Simulation summary

Crystal  Space group  Method  Remark  Energy of formation [eV/atom]
trigonal Mg6Ag2Pd  P-3m1  LDA  doubtful: it includes the strain energy of another functional's geometry  -0.27
monoclinic Cd3HgSb4As2P2  Cm  MACE-MPA-0 (machine-learned potential)  -  0.11
Sr2ZrAlO6  Fm-3m  HSE06  -  -2.95
SnP2  Pa-3  LAK  doubtful: it includes the strain energy of another functional's geometry  0.03